HgAlGaSe2 in C2/m was studied in LDA (remark: doubtful: it includes the strain energy of another functional's geometry), where its energy of mixing from HgGa2Se2 and HgAl2Se2 in the C2/m structure equals -12.26 meV/atom.